## (100)-oriented Sr₂MgZnBi₄ surface in I4̄m2, tetragonal, 4.5 Å film
HISS results
calculated smallest direct gap: 1.004 eV

## Ru2Co5, (0001) film, about 14 Å thick ({111} on the underlying cubic axes), with Cu for the outermost Ru
HSE06 results
workfunction: 4.37 eV